| compound | space group | method | energy separation between the two highest valence bands [eV] |
|---|---|---|---|
| trigonal calcium magnesium sulfide (CaMg$_{2}$S$_{3}$) | P$\bar{3}$m1 | r²SCAN | 0.03 |
| AgCdRhF6 | P42nm | r²SCAN | 0.00 |
| triclinic C$_{9}$H$_{16}$B$_{9}$NO | P$\bar{1}$ | r2SCAN+rVV10 | 0.00 |
| monoclinic C$_{12}$H$_{6}$N$_{2}$S$_{4}$ | P2$_{1}$/c | r2SCAN+rVV10 | 0.13 |
| Y2MoO6 | I41/acd | r²SCAN | 0.00 |
| orthorhombic CdB$_{5}$O$_{7}$F$_{3}$ | Cmc2$_{1}$ | r²SCAN | 0.04 |
| monoclinic C$_{5}$H$_{4}$O$_{4}$N$_{2}$ | P2$_{1}$ | r2SCAN+rVV10 | 0.03 |
| orthorhombic strontium lead tin chloride (SrPb$_{2}$SnCl$_{8}$) | Pmmm | r2SCAN+rVV10 | 0.37 |
| Al2CO | Pna21 | r²SCAN | 0.00 |
| orthorhombic lutetium zirconium oxide (Lu$_{2}$ZrO$_{5}$) | Cmcm | r²SCAN | 0.20 |
| ordered Rb0.5K1.5AgBi | Pm | r2SCAN+rVV10 | 0.17 |
| orthorhombic rubidium sodium lithium selenide (Rb$_{2}$NaLiSe$_{2}$) | Ibam | r2SCAN+rVV10 | 0.00 |
| C17H11BrN2 | P-1 | r2SCAN+rVV10 | 0.08 |
| monoclinic sodium lithium cerium sulfide (NaLiCeS$_{3}$) | P2$_{1}$/m | r²SCAN | 0.12 |
| monoclinic phosphorus trioxide | P2$_{1}$/m | r2SCAN+rVV10 | 0.00 |
| hydromagnesite (Mg$_{5}$(CO$_{3}$)$_{4}$(OH)$_{2}$·4H$_{2}$O) | - | r2SCAN+rVV10 | 0.00 |
| monoclinic C$_{6}$H$_{6}$N$_{4}$O | P2$_{1}$/c | r2SCAN+rVV10 | 0.00 |
| orthorhombic zirconia | Pca2$_{1}$ | r²SCAN | 0.07 |
| Ca4P6N12S | I-43m | r²SCAN | 0.00 |
| triclinic Ca$_{2}$B$_{8}$O$_{15}$H$_{2}$ | P$\bar{1}$ | r²SCAN | 0.07 |
| tetragonal Lu$_{2}$Sr$_{3}$O$_{5}$Br$_{2}$ | I4/mmm | r²SCAN | 0.00 |
| ErLi3Se6Tb2 | C2/m | r²SCAN | 0.01 |
| monoclinic IrTlP$_{2}$S$_{7}$ | C2 | r²SCAN | 0.11 |
| triclinic C$_{10}$H$_{6}$Cl$_{4}$GaNSe$_{2}$ | P$\bar{1}$ | r2SCAN+rVV10 | 0.29 |
| Li4ZnCl6 | Cc | r²SCAN | 0.00 |
| rhombohedral cesium aluminum hydride (CsAlH) | R$\bar{3}$m | r2SCAN+rVV10 | 0.00 |
| rhombohedral PaOSeI | R3m | r2SCAN+rVV10 | 0.00 |
| triclinic C$_{24}$H$_{12}$B$_{2}$N$_{4}$S$_{4}$ | P$\bar{1}$ | r2SCAN+rVV10 | 0.19 |
| orthorhombic strontium palladium platinum oxide (SrPdPt$_{2}$O$_{6}$) | Cmmm | r²SCAN | 0.26 |
| rhombohedral ZrAc$_{2}$P$_{2}$N$_{6}$ | R$\bar{3}$m | r²SCAN | 0.65 |
| monoclinic lead lutetium fluoride (PbLu$_{2}$F$_{8}$) | C2/m | r²SCAN | 0.01 |
| triclinic cesium mercury zinc hydride (Cs$_{2}$HgZn$_{2}$H$_{6}$) | P$\bar{1}$ | r²SCAN | 0.90 |